Simulation summary

| crystal | symmetry | method | average electron effective mass [mₑ] |
|---|---|---|---|
| LuAlBr2Cl4 | P1, no. 1 | LDA | 0.76 |
| Ba2AlBiO6 | Fm-3m, no. 225 | HSE06 | 0.18 |
| CsIn4Br5 | I4/m | r2SCAN | 0.60 |
| In3P2As | Pmn21 | r2SCAN | 0.05 |